Computed values

Q: What does rev-vdW-DF2 give for Ir(Me-amd)(CO)2 adsorbed on Ir(111) precovered with 6.2 CH3 per nm² (1.61 nm² cell, Me-amd: N,N'-dimethylacetamidinate)?
A: The longest C-O bond length within the adsorbate is 1.19 Å.